First-principles data

Crystal & Space group & Case & Theory & Remark & Result \\
\hline
FeSbSe & P21/c & -2.4% biaxial strain in the (001) plane & PBEsol & - & energy relative to the unstrained cell 21.31 meV/atom; mean in-plane stress, positive in tension -8.418 GPa \\
Ti-Co-Cu-Ni compound TiCoCuNi & F$\bar{4}$3m & on the lattice of TiCoCuAl & r2SCAN+SOC & doubtful & density of states within about 0.2 eV of the Fermi level 0.805 states/eV per atom; largest spin moment on one atom 1.695 μB; largest orbital moment on one atom, in size 0.058 μB \\
Fe-Mn compound Fe$_7$Mn & Pmmm & - & OFR2 & doubtful: it includes the strain energy of another functional's geometry & formation energy 0.12 eV/atom \\
BiGaCl$_6$ (bismuth gallium chloride) & R$\bar{3}$ & - & SevenNet-0 (machine-learned potential) & - & volume 27.3 Å³/atom \\
V-Fe-Pt-Ni compound V$_2$Fe$_2$PtNi$_3$ & I4mm & - & r2SCAN & without LO-TO splitting & highest zone-center phonon frequency 307 cm-1 \\
NbTiMoS$_6$ (niobium titanium molybdenum sulfide) & P3m1 & - & HSE06 & - & density of states within about 0.2 eV of the Fermi level 0.265 states/eV per atom \\
GaAl$_3$BP$_5$ & R3m & +1% biaxial strain in the (10-10) plane & PBEsol & - & mean electron effective mass 0.21 m_e \\
Cu2PbSe2Te & Imm2 & - & PBEsol & - & volume 25.3 Å³/atom \\